Computed values

At the WC level, a nanosheet of W₃MoS₇Se (remark: doubtful) shows an E_vac − E_CBM of 3.9 eV.

According to GGA-PBEsol, a nanosheet of WMoS₃Se (-2% uniaxial strain in its plane, at right angles to a shortest lattice vector) (remark: doubtful) has an E_vac − E_CBM of 4.2 eV.

At the r²SCAN level, a sheet of AgF (-1% biaxial strain in its plane) shows an E_vac − E_CBM of 5.7 eV.

At the r²SCAN+D3(BJ) level, a nanosheet of InSe shows an E_vac − E_CBM of 4.3 eV.

At the HSE12s level, a nanosheet of ordered SnSe₀.₇₅Te₀.₂₅ shows an E_vac − E_CBM of 3.2 eV.

According to r²SCAN, a nanosheet of YTeCl (on the lattice of BiTeCl) (remark: doubtful) has an E_vac − E_CBM of 4.2 eV.

According to BLYP, a sheet of AlOCl (on the lattice of VOCl) has an E_vac − E_CBM of 2.6 eV.

At the r²SCAN level, a nanosheet of ordered PbS₀.₅Se₀.₅ (+1.6% biaxial strain in its plane) (remark: doubtful) shows an E_vac − E_CBM of 2.8 eV.

At the HSE level, a nanosheet of CdBr₂ (-1% uniaxial strain in its plane, at right angles to a shortest lattice vector) shows an E_vac − E_CBM of 3.7 eV.

At the HSE level, a nanosheet of PtSeTe (remark: doubtful: this k-mesh is coarse for a metal) shows an E_vac − E_CBM of 4.8 eV.

At the MS2 level, a nanosheet of Ga₄TeSeS₂ (-1.5% uniaxial strain along a shortest lattice vector) (remark: doubtful) shows an E_vac − E_CBM of 3.8 eV.

According to r²SCAN, a sheet of SnHgSe2 (remark: doubtful) has an E_vac − E_CBM of 4.4 eV.

At the LDA level, a nanosheet of As₅P (+3% biaxial strain in its plane) (remark: doubtful) shows an E_vac − E_CBM of 4.3 eV.

At the LDA level, a sheet of Cd2SSe (remark: doubtful) shows an E_vac − E_CBM of 4.9 eV.

According to LDA, a sheet of WS2 has an E_vac − E_CBM of 3.9 eV.

According to GGA-PBEsol, a nanosheet of ordered SnSe₀.₅Te₀.₅ has an E_vac − E_CBM of 3.5 eV.